{"compound": "ZrTaMn", "space_group": "Imma", "method": "r²SCAN", "magnitude of the spin contribution to the manganese magnetic moment in the presence of SOC [Bohr magnetons]": 2.94}